{"formula": "tetragonal Al5ScN6", "sg": "P-4m2", "case": "neutral missing Sc atom (v_Sc), 48 atoms per supercell, pure elements as reference", "xc": "HSE06", "remark": "doubtful: it includes the strain energy of another functional's geometry", "energy of formation [eV]": 9.59}
{"formula": "tetragonal CdLiRbS2", "sg": "I-4m2", "case": "neutral Li antisite on the Cd site (Li_Cd), 25 atoms per supercell, pure elements as reference", "xc": "MACE-MPA-0 (machine-learned potential)", "energy of formation [eV]": -0.74}
{"formula": "cubic IrBaCsH6", "sg": "F-43m", "case": "neutral missing Cs atom (v_Cs), 72 atoms per supercell, pure elements as reference", "xc": "PBEsol", "energy of formation [eV]": 3.37}
{"formula": "orthorhombic VTi3C3", "sg": "Cmcm", "case": "neutral missing Ti atom (Va_Ti) (site 2 of 2), 28 atoms per supercell, pure elements as reference", "xc": "optB88-vdW", "remark": "doubtful: it includes the strain energy of another functional's geometry", "energy of formation [eV]": 6.68}